First-principles data

Formula	Space group	Functional	Result
Mg2VWO6	P1, #1	r²SCAN+U+rVV10, with HSE06's ε∞	highest vibration at Γ, with the longitudinal shift 816 cm⁻¹; total width of the hyperbolic ranges 417 cm⁻¹
Sr5Nb3O13	P6_3/m, #176	r²SCAN, with HSE06's ε∞	highest vibration at Γ, with the longitudinal shift 855 cm⁻¹
Zn2CoV2O8	Cmce, #64	r²SCAN+U, with HSE06's ε∞	highest vibration at Γ, with the longitudinal shift 934 cm⁻¹; static birefringence 0.215
NiCoV4O12	C2, #5	r²SCAN+U, with HSE06's ε∞	highest vibration at Γ, with the longitudinal shift 1039 cm⁻¹
SrV3O7	Pmmn, #59	r²SCAN+U, with HSE06's ε∞	highest vibration at Γ, with the longitudinal shift 1067 cm⁻¹; static birefringence 0.494
FeO	C2/c	r²SCAN+U, with HSE06's ε∞	highest vibration at Γ, with the longitudinal shift 601 cm⁻¹; largest principal refractive index 2.25
Mg4VO5	C2/m, #12	r²SCAN+U, with HSE06's ε∞	highest vibration at Γ, with the longitudinal shift 708 cm⁻¹; polar coupling factor 1/ε∞ − 1/ε0 0.191
Bi2MgMnO6	C2/c, #15	r²SCAN+U, with HSE06's ε∞	highest vibration at Γ, with the longitudinal shift 667 cm⁻¹; largest principal refractive index 2.53